DFT results

When Na3Hg6Sn4F23 (C2, monoclinic) is calculated with r2SCAN, the density is 5.65 g/cm³, the energy above competing phases is 52 meV/atom and the cohesive energy is 3.40 eV/atom. We ran r2SCAN on KCaBO3 (C2/m, monoclinic) and found that its density is 2.85 g/cm³, its energy above competing phases is -12 meV/atom and its cohesive energy is 5.71 eV/atom. When ZrBrCl4 (C2, monoclinic) is calculated with r²SCAN, averaged at 300 K, the mean hole mass is 9.54 mₑ. We ran r²SCAN with independent particles and HSE06's gap, at 589 nm on K4TaSe4F (P-43m, cubic) and found that its birefringence at 589 nm, if that lies below the direct gap is 0.000 and its refractive index at 589 nm, if that lies below the direct gap is 2.07. When zircon-type thorium orthogermanate is calculated with r2SCAN, the density is 7.09 g/cm³, the energy above competing phases is -9 meV/atom and the cohesive energy is 6.55 eV/atom. In experiments on it, the density is 7.16 g/cm³ (zircon (β), X-ray density). We ran r²SCAN+rVV10 with independent particles and G0W0's gap, where absorption reaches 1 per μm on Al2TeO6 (P-31m, trigonal) and found that its photon energy at which absorption reaches 1 per μm is 4.70 eV. We ran HSE06 on LuMg2SbO6 (R3, rhombohedral) and found that its volume is 11.4 Å³ per atom. When CaMgTl (P-62m, hexagonal) is calculated with r²SCAN, from the optical spectrum, the plasma energy of the free electrons is 4.05 eV. We ran LDA on Nb6PdSn (Pm-3, cubic) and found that its volume is 17.1 Å³ per atom. We ran r2SCAN on Ti3O (R-3) and found that its density is 4.87 g/cm³, its energy above competing phases is -23 meV/atom and its states at Fermi level is 0.36 per eV per atom. When Lu2IrGeTe (R3m, rhombohedral) is calculated with r2SCAN, the spin polarisation of the current, negative for the minority spin is 0.0 %, the lowest plasma frequency of any direction is 0.92 eV, the highest plasma frequency of any direction is 3.99 eV, the resistivity times mean free path is 21.9 10⁻¹⁶ Ω m², the resistivity times mean free path, along the best axis is 15.3 10⁻¹⁶ Ω m² and the resistivity times mean free path, along the worst axis is 150.0 10⁻¹⁶ Ω m². We ran r2SCAN on LiDyIn2F6 (R3m) and found that its volume is 15.7 Å³ per atom. When copper thiogallate (P21/m, monoclinic) is calculated with r²SCAN+rVV10, the theoretical least direct gap is 0.88 eV. When CuGaS2 (chalcopyrite, I-42d) is measured, the band gap is 2.43 eV (300 K). When NbGeSb (P4/nmm, tetragonal) is calculated with PBEsol, the logarithmic mean energy of the phonons that couple is 17.9 meV and the product of λ and the phonons' mean square energy is 64 meV². We ran r2SCAN on Cs3Sn2Br9 (P3m1, trigonal) and found that its volume is 37.9 Å³ per atom. We ran r²SCAN+rVV10 on Y2Ni2I (P-6m2) and found that its theoretical band gap is 0.00 eV. We ran r²SCAN+rVV10 on NaAs4O6I (P6/mmm, hexagonal) and found that its energy of formation is -1.32 eV per atom. We ran r2SCAN on KNaTeS2 (Cmc21, orthorhombic) and found that its volume is 27.2 Å³ per atom. We ran PBEsol on V2WOs (Fm-3m) and found that its ratio of the highest to the lowest resistivity by direction is 1.00, its phonon-limited resistivity at 300 K along the best direction is 15.28 μΩ cm and its resistivity at 300 K of a square wire 8 nm wide is 30.1 μΩ cm. We ran r2SCAN on Lu2NbRuOs2 (P4/mmm, tetragonal) and found that its density is 14.67 g/cm³, its energy above competing phases is 12 meV/atom, its cohesive energy is 6.70 eV/atom and its states at Fermi level is 0.23 per eV per atom. We ran r²SCAN+rVV10 on Cs2Sn2O3 (C2/c, monoclinic) and found that its energy of formation is -1.62 eV per atom. When barium selenate (I41/a, tetragonal) is calculated with r2SCAN, the net moment is 0.00 μB per atom. When CaHg2F4 (I4/mmm, tetragonal) is calculated with r2SCAN, the density is 6.55 g/cm³, the energy above competing phases is 247 meV/atom and the cohesive energy is 3.28 eV/atom. We ran r²SCAN, of the electrons alone, at long wavelengths on Na2Be3Al2F14 (P-1, triclinic) and found that its birefringence is 0.011 and its refractive index is 1.300.